Pt₃Cu₄ in Imm2, #44
functional: r²SCAN
DOS(EF): 0.58 per eV per atom